First-principles data

compound  space group  system  method  remark  result  experiment
PbAgPr  P6_3mc  -  PBEsol  not the ground state  net magnetic moment μ 0.71 μB/atom  -
AlV2N  R-3m  neutral native N interstitial (N_i), 28-site supercell  PBEsol  -  electronic density of states near the Fermi level (within about 0.4 eV) 0.791 states/eV per atom  -
CuSiAsS  R3m  -  v2-sregTM  doubtful: the gap is so narrow that the bands may be inverted  hole effective mass (harmonic mean over directions) 0.373 m_0  -
Tl3Ca (311) surface  Pm-3m  4.3 Å slab  r²SCAN  -  calculated bandgap energy 0.00 eV  bulk Tl3Ca (Pm-3m): band gap 0 eV (a metal, no gap)
TiWSi2C4  P3m1  -  PBEsol  -  lowest zone-center optical phonon frequency (negative if imaginary) 57.53 cm⁻¹  -
Ga4Zn3MgBa2  P-4m2  neutral Ga-site vacancy (V_Ga) (site 1 of 3), 30-site supercell  PBEsol  -  electronic density of states near the Fermi level (within about 0.4 eV) 0.526 states/eV per atom  -
Hf7C3  R-3m  Nb substituting for Hf (site 2 of 4), 1 in 28  r2SCAN+D3(BJ)  -  electronic density of states near the Fermi level (within about 0.4 eV) 0.524 states/eV per atom  -
TaZr2HfN4  P3m1  neutral Zr-site vacancy (V_Zr) (site 1 of 2), 32-atom simulation cell, with respect to the elemental phases  MACE-MPA-0 (machine-learned potential)  -  formation energy E_f 3.15 eV  -
L21 InAu2Hf  -  Zn-for-In substitution (Zn_In), 1/8 substitution  PBEsol  -  electronic density of states near the Fermi level (within about 0.4 eV) 0.285 states/eV per atom  -
cesium tribromide  R-3m  S-for-Br substitution (S_Br) (2-fold site), 1/24 substitution  r2SCAN+rVV10  -  cell spin magnetic moment 1 μB; maximum atom-resolved spin moment 0.533 μB  -
Au2InSbO4  P2/m  -  SevenNet-0 (machine-learned potential)  -  volume 16.3 Å³ per atom  -
Au3GeSb  P-1  -  vdW-DF2  doubtful: it includes the strain energy of another functional's geometry  ΔHf 0.21 eV atom⁻¹  -
La4Ir4ZnPd3  P2/m  -  r²SCAN  -  calculated bandgap energy 0.00 eV  -
SrPd2GeP  I4mm  Cd substituting for Pd, 1 in 10  PET-MAD-S 1.6 (machine-learned potential)  -  substitution energy E_sub 1.11 eV  -
Y4P3Se  I4/mmm  neutral P-site vacancy (V_P) (site 1 of 2), 32-site supercell  r2SCAN+SOC  -  electronic density of states near the Fermi level (within about 0.4 eV) 0.250 states/eV per atom  -
NiPdCaP2  -  thin film exposing the (100) face, about 8 Å thick, with lanthanum in place of the outermost calcium  HSE06  -  electronic density of states near the Fermi level (within about 0.2 eV) 0.234 states/eV per atom  -